First-principles data

ScPt2Sn (Fm-3m), r2SCAN structure / PBEsol + Boltzmann transport with a constant mean free path (remark: the same calculation in r2SCAN missed its lab check; the lattice has imaginary phonons at 295 K in one or more functionals) / apparent charge-carrier density from the modulus of the mean Hall constant at 295 K 68.6 ×10²² cm⁻³ / μ_Hall/ℓ (T = 295 K, MFP ℓ in nm) 0.0895 cm²/Vs